Calculated properties

Compound  Symmetry  Method  Result
Sc₂InO  Cmcm  r2SCAN  bulk resistivity times mean free path along the axis where the product is largest 49.9 ×10⁻¹⁶ Ω m²
SrRh₃Ga₂  P6/mmm  r2SCAN  bulk resistivity times mean free path along the axis where the product is largest 24.0 ×10⁻¹⁶ Ω m²
CaYCo₄P₄  P4/mmm  r2SCAN  bulk resistivity times mean free path along the axis where the product is largest 17.0 ×10⁻¹⁶ Ω m²; current spin polarization 25 %
Pd2PbBi  Cm  r2SCAN  bulk resistivity times mean free path along the axis where the product is largest 27.0 ×10⁻¹⁶ Ω m²
Sr₅RhAu₂  C2/c  r2SCAN  bulk resistivity times mean free path along the axis where the product is largest 54.2 ×10⁻¹⁶ Ω m²
Sc₃Zr  Pmm2  r2SCAN  bulk resistivity times mean free path along the axis where the product is largest 45.1 ×10⁻¹⁶ Ω m²
Ti₅Au₂Si₂  Cmce  r2SCAN  bulk resistivity times mean free path along the axis where the product is largest 49.2 ×10⁻¹⁶ Ω m²
Sc5HfP6  C2/m  r2SCAN  bulk resistivity times mean free path along the axis where the product is largest 28.6 ×10⁻¹⁶ Ω m²